Calculated properties

GGA-PBE run on Sn5Ge3Si2 in Cm, (001) plane strained biaxially by +0.5% finished: energy relative to the unstrained cell = 0.341 meV/atom, mean in-plane stress, positive in tension = 0.458 GPa
GGA-PBEsol run on TiPtCo2Si4 in Pm finished: density = 7.302 g/cm³, mean distance to the nearest neighbour = 2.331 Å, lattice constant a = 5.254 Å, lattice constant b = 3.573 Å, lattice constant c = 5.733 Å, β of the conventional cell = 90.78 °